DFT results

O2 on a Re monolayer on Os(0001) under -0.8% strain with 3/4 ML of preadsorbed O by PET-MAD (a learned potential) → O2 dissociation barrier 0.00 eV, O2 dissociative chemisorption energy -7.36 eV
Ru(11-21) GB with one S_Ru at the expanded site and another at the compressed site by PET-MAD (a learned potential) → GB segregation energy E_seg per defect -0.902 eV, grain boundary energy per unit area -0.696 J m-2, volume expansion per unit boundary area 1.20 Å